According to PET-OMAD-S (machine-learned potential), a neutral N vacancy in WC-type NbN (space group P-6m2) (36-atom cell, Nb-rich) has an E_f of 1.04 eV.